DFT results

ZB GaAs, $\mathrm{Co_{i}}$, charge +1, spin 1, about Td symmetry, nucleus: Ga with 4 As at 2.41 to 2.49 Å and 1 Co at 2.57 Å, 2.57 Å from the atom with the most spin, mean of 4 alike by PBEsol on HSE06 geometries (remark: the isotropic part lacks core polarization) => isotropic hyperfine parameter a(⁶⁹Ga) -8.74 MHz, ⁶⁹Ga anisotropic hyperfine parameter b (A∥ = a + 2b) -1.74 MHz
α-GaN, $\mathrm{Mn_{Ga}}$-$\mathrm{Ge_{Ga}}$, charge 0, spin 5/2, about C1 symmetry, nucleus: Ga with 4 N at 1.91 to 1.96 Å, 3.18 Å from the atom with the most spin, the higher in isotropic coupling's size of 2 such by PBEsol on HSE06 geometries (remark: the isotropic part lacks core polarization) => isotropic hyperfine parameter a(⁶⁹Ga) 11.9 MHz, ⁶⁹Ga anisotropic hyperfine parameter b (A∥ = a + 2b) 0.69 MHz
α-Al2O3 (space group R-3c), C on Al's site next to Ga on Al's site, charge +2, spin 1/2, about C1 symmetry, nucleus: Ga with 5 O at 1.81 to 2.12 Å, part of the defect, 4.26 Å from the atom with the most spin by HSE06 hybrid DFT (remark: the isotropic part lacks core polarization) => isotropic hyperfine parameter a(⁶⁹Ga) -1.55 MHz, ⁶⁹Ga anisotropic hyperfine parameter b (A∥ = a + 2b) 0.35 MHz
monoclinic InGaZnO$_{4}$ (indium gallium zinc oxide) (space group P2/m, no. 10), $\mathrm{W_{In}}$-$\mathrm{Mg_{Zn}}$, Ga and Zn ordered in rows, charge +1, spin 1, on the In site with 6 O at a mean 2.19 Å, about C1 symmetry, nucleus: Ga with 5 O at 1.86 to 2.16 Å, 3.6 Å from the atom with the most spin by HSE06 hybrid DFT (remark: sensitive to the k-mesh; rough, as it's sensitive to the k-mesh; the isotropic part lacks core polarization) => isotropic hyperfine parameter a(⁶⁹Ga) 15.0 MHz, ⁶⁹Ga anisotropic hyperfine parameter b (A∥ = a + 2b) 0.73 MHz
beta-Ga2O3 (space group C2/m), Ti on Ga's site next to a vacancy of Ga, charge +1, spin 1/2, on the Ga site with 4 O at a mean 1.84 Å and the Ga site with 4 O at a mean 1.84 Å, about C2 symmetry, nucleus: Ga with 6 O at 1.92 to 2.10 Å, 1.99 Å from the atom with the most spin, mean of 4 alike by PBEsol on HSE06 geometries (remark: the ground state is unsure; may be spin-contaminated; the isotropic part lacks core polarization) => isotropic hyperfine parameter a(⁶⁹Ga) -91.5 MHz, ⁶⁹Ga anisotropic hyperfine parameter b (A∥ = a + 2b) -0.53 MHz
zinc-blende GaP (space group F-43m, no. 216), $\mathrm{Pt_{Ga}}$, charge +1, spin 1, about Cs symmetry, nucleus: Ga with 4 P at 2.35 to 2.38 Å, 3.86 Å from the atom with the most spin, mean of 2 alike by HSE06 hybrid DFT (remark: the ground state is unsure; rough, as it's sensitive to the k-mesh; the isotropic part lacks core polarization) => isotropic hyperfine parameter a(⁶⁹Ga) 26.6 MHz, ⁶⁹Ga anisotropic hyperfine parameter b (A∥ = a + 2b) 3.71 MHz
monoclinic ZrO$_{2}$, $\mathrm{Ga_{Zr}}$-$\mathrm{Al_{Zr}}$, charge -1, spin 1/2, about C1 symmetry, nucleus: Ga with 4 O at 1.91 to 1.93 Å, part of the defect, 2.69 Å from the atom with the most spin by HSE06 hybrid DFT (remark: this charge is never the stable one; the isotropic part lacks core polarization) => isotropic hyperfine parameter a(⁶⁹Ga) -32.8 MHz, ⁶⁹Ga anisotropic hyperfine parameter b (A∥ = a + 2b) -0.52 MHz